DFT results

In-Ga-O in the amorphous phase (In:Ga at. ratio 1:5), O atom (of a hydroxyl; neighbours Ga at 1.84 Å (which has 4 O), Ga at 1.95 Å (4 O); H at 1.002 Å; 1.0 Å from the defect) at an O vacancy holding two H (charge +2; as one H on metal and a hydroxyl; the missing O was bonded to 3 Ga; nearest metals Ga at 1.8 Å, Ga at 2.1 Å, Ga at 2.1 Å, Ga at 3.1 Å and Ga at 3.6 Å) | HSE06 on r²SCAN geometries (remark: such values missed their lab check; a learned potential made the glass) | ¹⁷O quadrupole coupling C_Q (eQV_zz/h): 7.43 MHz | asymmetry ηQ of the quadrupole coupling tensor: 0.38